First-principles data

[transition-state theory on optB88-vdW//r²SCAN+rVV10] (101) face of α-cristobalite (SiO2) bearing 4.9 single silanol groups per square nanometer, reaction OH* + BuSH → SBu* + H2O (BuSH = butanethiol), in-plane cell area 1.63 nm², pressure of the gas 10 Pa (remark: r2SCAN+rVV10 missed its lab check on sticking probabilities): Arrhenius activation energy of the reaction from the adsorbed state (250 °C) = 1.50 eV, log10 of the rate constant of the reaction from the adsorbed state in s⁻¹ (250 °C) = -2.7, log10 of the reverse rate constant in s⁻¹ (250 °C) = 9.7, log10 of the reaction probability per collision (250 °C) = -13.3